At the r2SCAN meta-GGA level, Sn_{Zn} in zinc selenide shows a N_unpaired (q = +2) of 0.0, a N_unpaired (q = +1) of 1, a N_unpaired (q = 0) of 0.0 and a local magnetic moment on the Sn atom in charge state +1, within its PAW sphere of 0.18 μB.